DFT results

## ZnSmAsO (P4/nmm)
HSE results
energy of formation: -1.95 eV per atom

## Mo5Ti25N29 (P4/m)
GGA-PBEsol results
energy of formation: -1.68 eV per atom

## H3OHgF3 (R3c)
r²SCAN+rVV10 results
energy of formation: -1.45 eV per atom

## TaRu3 (Pm-3m)
GGA-PBEsol results
energy of formation: -0.18 eV per atom

## SrAg2SiS4 (I222)
r²SCAN+rVV10 results
energy of formation: -1.02 eV per atom

## Li2HgSn2F12 (P312)
r²SCAN+rVV10 results
energy of formation: -2.70 eV per atom

## silver tetrachlorogallate (AgGaCl4) (P-42c)
HSE results
energy of formation: -1.09 eV per atom

## InAu7Ni (Cm)
r²SCAN results
energy of formation: -0.01 eV per atom

## Zn9Ni3Y (C2/m)
r²SCAN results
energy of formation: -0.29 eV per atom

## Ni2GaGe (P21)
r²SCAN results
energy of formation: -0.27 eV per atom

## Sc2Y2C3 (I213)
r²SCAN+rVV10 results
energy of formation: -0.49 eV per atom

## Nb2N3 (Immm)
r²SCAN results
energy of formation: -1.11 eV per atom

## RaCu16Hg7Ge8S32 (P-42m)
r²SCANh results
energy of formation: -0.46 eV per atom

## NbAlBaRaO6 (F-43m)
r²SCAN results
energy of formation: -3.15 eV per atom

## 1T-iridium ditelluride
rev-vdW-DF2 results
energy of formation: -0.24 eV per atom

## V3W11Mo2SnAs (I4mm)
r²SCAN results
energy of formation: -0.04 eV per atom